First-principles data

Task: estimate the M11 result for Al1 Ga3 P2 Sb2 (Pm).
Answer: computed band-gap energy 4.6 eV

Task: estimate the HSE06 result for CdHg4Se2Te3 (R3m).
Answer: computed band-gap energy 0.0 eV

Q: What does r²SCAN give for Br2 O1 Rb4 (I4/mmm)?
A: The computed band-gap energy is 0.9 eV.

Q: What does HSE06 give for a (010) slab of Sc6 Se5 Si1 (C2/m) (17.2 Å film)?
A: The computed band-gap energy is 0.0 eV.

Q: What does BEEF-vdW give for Co1 Ir2 Ni1 (I-4m2)?
A: The computed band-gap energy is 0.0 eV.

Q: What does HSE06 give for the (010) surface of Fe2CoNi3 (Cmmm) (5.2 Å film)?
A: The computed band-gap energy is 0.0 eV.

Q: What does HSE06 give for a (010) slab of P1 S2 Se3 Y6 (C2/m) (11.8 Å film)?
A: The computed band-gap energy is 0.0 eV.

Q: What does HSEsol give for NiRh7Pd2 (C2)?
A: The computed band-gap energy is 0.0 eV.

Task: estimate the PBEsol result for a (0001) slab of Ac1 At3 (P6$_3$/m) (9.8 Å film).
Answer: computed band-gap energy 2.7 eV

Q: What does HSE06 give for the (010) surface of Ga5NPAs3 (Cm) (7.6 Å film)?
A: The computed band-gap energy is 2.1 eV.

Task: estimate the HSE06 result for a (110) slab of Co1 O3 Rb2 (Cmce) (7.8 Å film) (remark: not the ground state; doubtful: the cells may be in different spin or electronic states, so their differences needn't come from the stated change).
Answer: computed band-gap energy 1.3 eV

Q: What does BEEF-vdW give for a (11-20) slab of La2 P1 Te1 (R3m) (8.5 Å film)?
A: The computed band-gap energy is 0.0 eV.

Q: What does HISS give for a (010) slab of H1 O1 Se1 Y1 (P2$_1$/m) (17.8 Å film)?
A: The computed band-gap energy is 3.7 eV.

Q: What does HSE06 give for Ir1 O4 Sr2 (I4/mmm)?
A: The computed band-gap energy is 0.0 eV.
In the lab, Ir1 O4 Sr2 (I41/acd) shows an optical gap of 0.3 eV (298 K, approximate value, optical conductivity).

Task: estimate the HSE06 result for a (10-10) slab of In1 S2 Te1 (R-3m) (4.4 Å film).
Answer: computed band-gap energy 0.0 eV

Task: estimate the HSE06 result for a (110) slab of Mg3 Pd1 Pt1 (Cmcm) (8.8 Å film).
Answer: computed band-gap energy 0.0 eV

Q: What does PBEsol+DMFT give for a (110) slab of Ga1 Rh1 Ti1 V1 (F-43m) (8.6 Å film)?
A: The computed band-gap energy is 0.0 eV.

Task: estimate the HSE06 result for Nb3 Ni5 Sb5 (C2).
Answer: computed band-gap energy 0.7 eV

Q: What does HISS+SOC give for the (001) surface of BeTlBr3 (C2/m) (10.8 Å film)?
A: The computed band-gap energy is 4.7 eV.

Task: estimate the HSE06 result for a (11-20) slab of N2 Ti1 W1 (P3m1) (4.6 Å film) (remark: doubtful).
Answer: computed band-gap energy 0.2 eV

Q: What does WC give for Cd2 Mg1 S3 (Cmc2$_1$)?
A: The computed band-gap energy is 1.9 eV.

Q: What does HSE06 give for a (11-20) slab of Ni1 Pt1 (P3m1) (4.0 Å film)?
A: The computed band-gap energy is 0.0 eV.
In experiments on bulk Pt0.5Ni0.5 (alloy, disordered fcc, Fm-3m), the band gap is 0 eV (a metal, no gap).

Task: estimate the PBEsol result for the (0001) surface of Pd3NiSb8 (R-3) (11.1 Å film).
Answer: computed band-gap energy 0.0 eV

Q: What does HSE06 give for a film with its surfaces parallel to the (110) planes of Fe1 Ta1 Zr2 (about 9 Å thick)?
A: The computed band-gap energy is 0.0 eV.

Task: estimate the HSE06 result for Ag2 Mg1 Se1 Sn1 Te3 (Cm).
Answer: computed band-gap energy 0.8 eV

Task: estimate the PBEsol result for the (100) surface of CaRuCoAs2 (I-4m2) (7.9 Å film).
Answer: computed band-gap energy 0.0 eV

Task: estimate the vdW-DF3-opt1 result for the (010) surface of Zr2Ti2C3 (C2/m) (4.8 Å film).
Answer: computed band-gap energy 0.0 eV

Q: What does HISS give for a (100) slab of Ga1 Ge1 Ir2 La1 (P4/nmm) (12.6 Å film)?
A: The computed band-gap energy is 0.0 eV.

Task: estimate the HSE06 result for a (11-20) slab of Ca1 Co1 Ga4 Ni2 (R-3m) (4.0 Å film).
Answer: computed band-gap energy 0.0 eV

Q: What does r²SCAN give for a (001) slab of Ni3 Rh2 (Immm) (19.2 Å film)?
A: The computed band-gap energy is 0.0 eV.

Task: estimate the HSE06 result for a (11-20) slab of Al1 Ga1 N2 Sc4 (P-6m2) (8.0 Å film).
Answer: computed band-gap energy 0.0 eV

Task: estimate the HISS result for Mo1 Se1 Te1 (Imm2).
Answer: computed band-gap energy 1.3 eV